First-principles data

rock-salt hafnium carbide, +2.25% shear strain between [001] and [110] by vdW-DF-cx -> mean density of states in a window of roughly ±0.2 eV centred on EF 0.143 states/eV per atom, strain-induced change in total energy 3.390 meV atom⁻¹, τ 3.939 GPa
MnRh2Lu (space group Fm-3m) by DFT (PBEsol) -> mean density of states in a window of roughly ±0.2 eV centred on EF 0.454 states/eV per atom, mean Fermi velocity ⟨vF⟩ 3.051 10⁵ m/s, spin polarization near the Fermi level 45.45 %, G_Hill 56.75 GPa, VRH-averaged elastic modulus E 152.1 GPa, second-order elastic constant C11 227.1 GPa
TiPtSi2 (space group P2_1/m) by DFT (PBE) -> mean density of states in a window of roughly ±0.2 eV centred on EF 0.375 states/eV per atom
CoCuAl5 (space group Cm) by DFT (PBEsol) -> mean density of states in a window of roughly ±0.2 eV centred on EF 0.442 states/eV per atom
PdMoTe4 (space group P-3m1), at 0.5 GPa by r2SCAN meta-GGA -> mean density of states in a window of roughly ±0.2 eV centred on EF 0.560 states/eV per atom
VW3 (space group Cmmm), -1% biaxial strain in the (001) plane by DFT (PBEsol) -> mean density of states in a window of roughly ±0.2 eV centred on EF 0.460 states/eV per atom, strain-induced change in total energy 4.554 meV atom⁻¹, average of the two in-plane principal stresses (tension taken as positive) -5.180 GPa
WVS2Te2, sheet, on the lattice of WMoS2Te2 by DFT-LDA -> mean density of states in a window of roughly ±0.2 eV centred on EF 0.672 states/eV per atom, maximum site-projected spin moment 0.004 Bohr magnetons
RbGaCuN2 (space group P-4m2), +1% uniaxial strain along [001] by DFT-LDA -> mean density of states in a window of roughly ±0.2 eV centred on EF 0.780 states/eV per atom, strain-induced change in total energy 0.294 meV atom⁻¹
Nb3RuCN2 (space group I4mm), at 4 GPa by DFT (PBEsol) -> mean density of states in a window of roughly ±0.2 eV centred on EF 0.558 states/eV per atom
corundum-type titanium(III) oxide by DFT (PBEsol) (remark: doubtful) -> mean density of states in a window of roughly ±0.2 eV centred on EF 0.424 states/eV per atom
RuNi3Ge3Si (space group Pm), +1.2% biaxial strain in the (001) plane by r2SCAN+rVV10 -> mean density of states in a window of roughly ±0.2 eV centred on EF 0.254 states/eV per atom
B2 AgMg (space group Pm-3m), on the lattice of AgCd by DFT (PBE) -> mean density of states in a window of roughly ±0.2 eV centred on EF 0.302 states/eV per atom, mean Fermi velocity ⟨vF⟩ 12.71 10⁵ m/s, G_Hill 24.14 GPa, VRH-averaged elastic modulus E 62.74 GPa, second-order elastic constant C11 65.82 GPa, second-order elastic constant C12 45.41 GPa [measured: unstrained AgMg (beta', Pm-3m): C12 57.65 GPa (single crystal, 200 K); unstrained AgMg (Pm-3m): C11 85 GPa]